{"compound": "wurtzite AlN", "space_group": "P63mc", "system": "Be on Al's site next to Ca on Al's site, charge -1, spin 1/2, about C1 symmetry, nucleus: N with 1 Be at 1.80 Å and 3 Al at 1.88 to 1.89 Å, 2.62 Å from the atom with the most spin", "method": "HSE06", "smallest-magnitude principal value of the ¹⁴N hyperfine tensor [MHz]": 9.19, "nitrogen-14 hyperfine interaction tensor eigenvalue with the middle absolute value [MHz]": 9.21, "largest-magnitude principal component of the nitrogen-14 hyperfine interaction [MHz]": 26.8, "core-polarization correction to the ¹⁴N Fermi-contact hyperfine coupling [MHz]": -5.62}